Crystal & Symmetry & Functional & Remark & ΔH$_{f}$ [eV atom⁻¹] \\
\hline
ZnCN2 & I-42d & hybrid DFT (HSE06) & doubtful: it includes the strain energy of another functional's geometry & -0.10 \\
TlAsS2 & R3m & MACE-MPA-0 (machine-learned potential) & - & -0.18 \\